Simulation summary

[rev-vdW-DF2] *CO2 → *CO + *O on Mo(110) predosed with oxygen to 10.7 atoms nm⁻², A = 1.12 nm² (remark: not checked against measurements; the layer has a lower arrangement that the search missed): reaction energy (each species adsorbed separately) = -1.86 eV